| Crystal | Symmetry | Case | Functional | Remark | Result |
|---|---|---|---|---|---|
| solid Cr(C13H16)(CO)3 (C13H16 has SMILES C1=CC(Cc2ccccc2)CCC1) | - | P21/c phase, molecular solid, 4 formula units in each primitive cell | rev-vdW-DF2 | - | d_avg(Cr–C) 2.091 Å; shortest intermolecular d(C···H) 2.56 Å; shortest intermolecular d(O···H) 2.37 Å; shortest intermolecular hydrogen–hydrogen contact distance 2.11 Å; shortest intermolecular d(Cr···C) 4.30 Å |
| B1 MgO | - | Na_{Mg}–Na_{Mg}, charge -1, spin 1/2, about C2v symmetry, nucleus: Mg with 6 O at 2.03 to 2.12 Å, 2.05 Å from the atom with the most spin, mean of 2 alike | r²SCAN on HSE06 geometries | HSE06, which gave the structure, may spread the hole too far | ²⁵Mg nuclear quadrupole coupling constant -3.60 MHz; N↑ − N↓ in the atom's Voronoi cell -0.002 electrons |
| SiH4 adsorbed on Si-terminated tetragonal MoSi2(112) precovered with 3.6 (Cp) per nm² | - | 1.65 nm² cell | rev-vdW-DF2 | this method missed its lab check on clean surfaces; the search may have missed a lower arrangement of the layer; the clean surface's cell may differ in width | change in adsorption energy relative to the clean surface (positive = weaker binding) 0.01 eV |
| gas-phase ion-pair formation e⁻ + RuH(hfac)(CO)2 → RuH(hfac)(CO)⁻ + CO⁺ + e⁻ | - | hfac: hexafluoroacetylacetonato | ωB97M-V//ωB97X-D3(BJ) | not checked against measurements | 0 K thermochemical limit for the reaction 14.01 eV |
| P at the In site near the interface of pseudomorphic In0.5Ga0.5As on an InP(001) substrate | - | 3.8 Å deep in InP, measured from interface 1, 4-fold coordinated by P | HSE06 | one site in one model | spin-only total magnetic moment of the supercell, charge state -1 1 μ_B; shortest bond length of the P atom, to P, charge state -1 2.281 Å; IAO-based partial atomic charge on P at total charge -1 0.01 e; highest Hirshfeld atomic spin density, on P, q = -1 0.30 μ_B |
| bare CoSi2(111), ending in a Si-Co-Si trilayer | - | O atom (in Cl2MoO; bonded to Mo, and to Si and Co of the surface) of reacted MoOCl4 (split into Cl2MoO (on Co and Si), Cl (on Si) and Cl (on Co and Si)), coverage 0.91 per nm² | PBEsol ΔSCF on r²SCAN+rVV10 geometries | not checked against measurements; other products may be lower | O 1s binding energy shift relative to O bonded to Mo in gas-phase MoOCl4 (work function of the adsorbate-free surface added) -3.16 eV |
| HfF4(100) facet | - | reaction Hf(OiPr)2* + F* + iPrOH(g) → Hf(OiPr)3* + HF(g) at a top Hf atom (originally bonded to 6 F), 1.52 nm² slab cell | rev-vdW-DF2//r²SCAN+rVV10 | not checked against measurements; a state may be metastable | reaction energy of ligand uptake 0.75 eV |
| a-InGaZnO4 model prepared by cooling at 3 K/ps | - | Ga atom (bonded to 5 O; 3.91 Å from the defect) at an O vacancy with one H 2.2 Å away (charge -1; as H on metal; the missing O was bonded to 1 In, 1 Ga and 2 Zn; the metals nearest to the vacant site are Ga at 1.7 Å, Zn at 1.8 Å, Zn at 2.3 Å, In at 2.4 Å and Zn at 2.9 Å) | HSE06 on r²SCAN geometries | such values missed their lab check; a learned potential made the glass; metals trap two of the electrons, and in HSE06 such forms are almost never as stable as charge +1 | ⁷¹Ga quadrupole coupling constant (C_Q) -13.4 MHz |
| near-interface nitrogen vacancy in a-Al2O3/a-Si3N4 | - | z = 3.1 Å into a-Si3N4 (z = 0 at interface 2), bonding neighbors: 3 Si | HSE06 | one site in one model; one charge is only metastable; the glass itself may hold the carrier; the carrier is trapped on other atoms nearby; not converged with the cell's size; this method missed its lab check | E(+2/+1) − E_V, with E_V of amorphous Si3N4 -0.06 eV; thermodynamic transition level (+2/+1), energy below the conduction band minimum of amorphous Si3N4 4.51 eV; E(+2/+1) − E_V, with E_V of amorphous Al2O3 2.07 eV; thermodynamic transition level (+2/+1), energy below the conduction band minimum of amorphous Al2O3 3.37 eV |
| bixbyite In2O3 | - | N_{O}, charge +2, spin 1/2, about C1 symmetry, nucleus: In with 5 O at 2.11 to 2.23 Å and 1 N at 2.32 Å, 2.32 Å from the atom with the most spin | r²SCAN on HSE06 geometries | the isotropic part lacks core polarization | A_iso(¹¹⁵In) -114 MHz; anisotropic ¹¹⁵In hyperfine interaction constant b (A∥ = a + 2b) 1.97 MHz |
| atomic bromine (one atom) on free-standing pristine ML 1H-WS2 | - | - | rev-vdW-DF2 on r²SCAN+rVV10 geometries | r2SCAN+rVV10 missed the one such barrier measured; bonds of the sheet break open; new bonds form within the sheet; partly strain, at r2SCAN+rVV10's lattice constant | energy of the penetration transition state with respect to the isolated atom 8.56 eV; energy at the penetration saddle point, ½ Br2 reference 9.80 eV |
| 4H-SiC | - | S_{C}–C_{Si}, 4H polytype, charge +1, spin 1/2, on the hexagonal site of C and the quasi-cubic site of Si, about Cs symmetry, nucleus: S with 3 Si at 2.13 to 2.15 Å, part of the defect, 2.45 Å from the atom with the most spin | HSE06 | the isotropic part lacks core polarization | isotropic ³³S hyperfine constant 45.6 MHz; b(³³S) [A∥ = a + 2b] 1.76 MHz |
| the reaction Ir(acac)(CO)2* → Ir(acac)(CO)* + CO* on Ir(211) precovered with 7.7 NH per nm² | - | 1.82 nm² cell, acac: acetylacetonate | r²SCAN+rVV10//rev-vdW-DF2 | the same calculation in rev-vdW-DF2 missed its lab check on clean surfaces' barriers; the barrier may be far too high, as the path may not begin at the reactant's lowest pose; the surface itself rearranges; the layer rearranges into a higher form than its reference, and a lower one may exist | energy of the activated complex relative to the reactant in the gas phase -2.13 eV; difference in gas-referenced transition-state energy between the covered and clean surfaces (covered − clean) 2.96 eV |
| fourth intermediate in the aqueous cleavage of the Si-N bond of Si(NHSiH3)2(NH2)-NHSiH3 (a cluster model of silicon nitride) by HF2⁻ | - | 3 further explicit waters, etchant at 1 mol/L, associative path; at this point: adduct | B3LYP-D4/C-PCM | - | internuclear distance of the scissile Si–N bond to the leaving group 2.043 Å; Si–F bond distance (new bond) 1.735 Å; ∠(new ligand–central atom–leaving group) 179 degrees |
| amorphous In-Zn mixed oxide with a molar In-to-Zn ratio of 1:2 | - | In atom (bonded to 5 O; to 6 O without the defect; 2.39 Å from the defect) at an O vacancy (charge +2; the missing O was bonded to 2 In and 2 Zn; nearest metals Zn at 2.1 Å, Zn at 2.3 Å, In at 2.4 Å, In at 2.4 Å and Zn at 2.8 Å) | HSE06 on r²SCAN geometries | such values missed their lab check, which had only other elements; a learned potential made the glass; includes a lasting rearrangement of the glass | quadrupole coupling constant C_Q of ¹¹⁵In 292 MHz |
| zincblende BP | No. 216 | H_{P}, charge state +2, H relaxed off-center | PBEsol | from a small supercell, whose images affect the defect strongly | on-site force constant of H along the softest direction 2.0 eV/Å²; intermediate principal value of the onsite force-constant tensor Φ_ii of the hydrogen atom 2.0 eV/Å²; on-site force constant of H along the stiffest direction 14.1 eV/Å² |
| OH-terminated m-HfO2(-111) (terminal OH: 2.3 nm⁻², bridging OH: 2.3 nm⁻²) | - | C atom (bonded to 3 H and B, and to Hf of the surface) of intact adsorbed BMe3, 0.76 nm⁻² coverage | r²SCAN ΔSCF on r²SCAN+rVV10 geometries | its lab check passed, but had no case like this | E_B(C 1s) (adsorbate-free surface E_vac = 0, calibrated to one experimental line) 288.14 eV |
| beta-Ga2O3 | No. 12 | O_{i}–Hf_{Ga}, charge +1, on the Ga site with 6 O at 1.94 to 2.07 Å and the O site with 3 Ga at 1.84 to 1.94 Å, atom: Hf with 7 O at 2.03 to 2.18 Å, part of the defect | r²SCAN | - | Hf Bader charge q (ground state) 2.65 e |
| bare (111)-oriented rhodium surface | - | ordered monolayer of the phosphonic acid C10H6F17O3P (R-PO(OH)2 → RPO3H* + ½ H2, R = 1H,1H,2H,2H-perfluorodecyl) | optB88-vdW on rev-vdW-DF2 geometries | this kind of calculation missed its lab check | SAM packing density with the lowest energy per adsorbate (2.3 vs 2.68 vs 3.22) 3.22 molecules/nm² |
| Mg_3/hydroxylated α-Al2O3(0001) with 15.3 μ-OH per nm² | - | without surface reaction | PBEsol | the same calculation in r2SCAN+rVV10 missed its lab check; may include a change of the surface itself; the flat form isn't level | total energy difference, heaped or upright configuration minus flat-lying configuration -0.64 eV |
| adsorbate-free β-Si3N4(10-10) | - | N atom (in C6H17HfN3; bonded to 2 C and Hf; one of 2 alike) of reacted Hf(NMe2)4 (split into C6H17HfN3 (on N and Si), H (on N) and C2H6N (on Si)), 0.76 nm⁻² coverage | r²SCAN ΔSCF on r²SCAN+rVV10 geometries | not checked against measurements; other products may be lower | N 1s ΔBE (ref.: N bound to 2 C and 1 Hf in gaseous Hf[N(CH3)2]4) 0.96 eV; nitrogen 1s chemical shift (initial-state part, relative to nitrogen bonded to 2 C and Hf in TDMAH vapour) 2.14 eV; part of the N 1s core-level shift arising from screening of the core hole, referenced to N bonded to 2 C and Hf in tetrakis(dimethylamino)hafnium vapor -1.18 eV |
| amorphous oxide with a metal composition of In:Ga:Zn = 1:3:6 | - | O atom (of those within 4 Å) whose 1s level changes most at interstitial H (charge -1) | r²SCAN ΔSCF | not checked against measurements; a learned potential made the glass; without the cell's charged background, about 0.2 eV higher per unit of positive charge; some sites include a lasting rearrangement of the glass; most sites probably have a lower form | mean O 1s core-level binding-energy shift over 32 sites (relative to the O mean in the defect-free film) -0.25 eV; minimum ΔE_B(O 1s) over 32 sites, referenced to the mean for O in the defect-free film -0.94 eV; O 1s core-level binding energy shift relative to the O average in the defect-free film (maximum over 32 sites) 0.77 eV; O 1s core-level shift (CLS) from the mean O 1s binding energy of the defect-free film, averaged over the 5 sites with 2 Ga and 1 Zn nearest neighbours -0.08 eV; O 1s core-level shift (CLS) from the mean O 1s binding energy of the defect-free film, averaged over the 9 sites with 1 Ga and 2 Zn nearest neighbours -0.46 eV; O 1s core-level shift (CLS) from the mean O 1s binding energy of the defect-free film, averaged over the 7 sites with 1 Ga and 3 Zn nearest neighbours 0.02 eV |
| the transition state of the gas-phase ligand exchange WH2Cp2 + Al(N(CH3)2)3 → WH(N(CH3)2)Cp2 + AlH(N(CH3)2)2 | - | singlet path | ωB97X-D3(BJ) | - | imaginary-mode wavenumber (magnitude) 440 cm-1; d(W–Al) of the additional bond between the reactants 3.27 Å; Mayer bond order for the additional inter-reactant W-Al bond 0.24; sum of Hirshfeld charges on the atoms of the first reactant 0.36 e |
| Ge-O bond breaking by HF2⁻(aq) in GeO2 modeled as a Ge(OGeH3)(OH)2-OGeH3 cluster | - | 3 extra explicit H2O, [etchant] = 1 M, associative pathway | r²SCAN-D4/SMD//B3LYP-D4 | this method missed its lab check | reactant-complex free energy at 25 °C, referenced to the free reactants 6.8 kJ/mol; Gibbs free energy of the first transition state (Ge-F bond formation) relative to the separated reactants at 25 °C 25.4 kJ/mol; Gibbs free energy of the first intermediate (adduct) relative to the separated reactants at 25 °C 1.4 kJ/mol; Gibbs free energy change from the isolated reactants to the second transition state (hydrogen transfer) at 25 °C 7.8 kJ/mol; G(INT2, adduct) − G(separated reactants) at 25 °C 6.0 kJ/mol; Gibbs energy ΔG of the Ge–O bond-breaking transition state TS3 at 25 °C referenced to infinitely separated reactants 23.6 kJ/mol |
| amorphous oxide with a metal composition of In:Ga:Zn = 2:3:1 | - | O atom (bonded to 3 Ga; to 3 Ga and 1 Zn without the defect; 3.39 Å from the defect) at interstitial H (charge -1; as a hydroxyl; nearest metals In at 2.6 Å, Ga at 2.6 Å, In at 2.7 Å, Ga at 2.8 Å and In at 2.8 Å) | r²SCAN | such values missed their lab check; a learned potential made the glass; metals trap two of the electrons, and in HSE06 such forms are almost never as stable as charge +1; includes a lasting rearrangement of the glass | C_Q (e²qQ/h) of ¹⁷O 4.71 MHz; asymmetry parameter of the nuclear quadrupole interaction 0.47 |
| SiF adsorbed on Si-terminated NbSi2(10-12) with 13.7 × 10¹⁴ atoms/cm² of predeposited Si | - | slab cell with a surface area of 1.53 nm² | rev-vdW-DF2 | the surface itself rearranges; the layer has a lower arrangement that the search missed | total net Bader charge summed over the adsorbate atoms 0.04 e; work function change upon adsorption, ΔΦ 0.14 eV; highest adsorbate normal-mode frequency (harmonic approximation) 805 cm-1 |
| bare (110)-oriented tungsten surface | - | surface W atom (bonded to 10 W, and to 2 C of the adsorbate; level with the adsorbate-free surface's top heavy atom) beside intact adsorbed (2,4-dimethylpentadienyl)(ethylcyclopentadienyl)ruthenium, 0.88 nm⁻² coverage | r²SCAN+rVV10 | partly dissociated, with a bond stretched by over 18% | minimum W–W bond length 2.66 Å; longest W–W bond 3.20 Å; closest W–C contact distance to the adsorbate 2.22 Å; maximum bond length r_max(W–C_ads) 2.25 Å |
| ferroelectric LiTaO3 | - | Co_{Ta}, using elemental reference phases for the atomic chemical potentials | r²SCAN with HSE06 band edges | not checked against measurements | formation energy with the Fermi level at midgap 8.33 eV; preferred defect charge q with the electron chemical potential at mid-gap -2 e |
| sphalerite-type CdTe | - | Pb_{Cd}, spin state with total moment 0 μB for defect charge +2 and 1 μB for defect charge +1 | HISS | - | configuration coordinate displacement ΔQ for the +2/+1 transition 3.69 amu^½ Å; largest shift in atomic position between the relaxed +2 and +1 charge states 0.13 Å |
| Ru(0001), with a full layer of H in fcc hollows | - | C atom (bonded to 2 H and 2 C) of intact adsorbed (3-aminopropyl)triethoxysilane, coverage 0.63 per nm² | r²SCAN ΔSCF on r²SCAN+rVV10 geometries | not checked against measurements; at best metastable, as a reacted form is lower | initial-state part of the C 1s shift (relative to C bonded to 2 H and 2 C in gaseous APTES, after adding the adsorbate-free surface's work function) 1.41 eV |
| wurtzite ZnO | No. 186 | v_{O}–In_{Zn}, lowest formation energy configuration for each q | r²SCAN | not checked against measurements | relaxation volume ΔV_rel of the +1 charge state, Fermi energy at the valence band edge 2.8 Å^3; trace of the relaxation volume tensor for q = +1, E_F at the CBM 4.4 Å^3; sensitivity of the defect formation energy to biaxial tensile strain in the (001) plane, charge state +1, electron chemical potential at the VBM -32 meV/%; rate of change of the formation energy with uniaxial-stress tensile strain along [100], q = +1, Fermi energy at the valence band edge, lowest value over orientations -12 meV/%; upper limit over orientations of the formation energy vs. tensile strain slope, uniaxial stress along [100], charge +1, Fermi energy at the valence band edge -6 meV/% |
| bilayer of boron phosphide on WSSe (Se-W-S from the bottom) in AbA Cb stacking | - | registry given bottom first, anions in caps, strained to a shared lattice constant a | HSE06-D3(BJ) on r²SCAN+rVV10 geometries | not checked against measurements; sensitive to the layer spacing, which this method didn't relax | stacking energy relative to AbA Ba -35.38 meV per unit cell |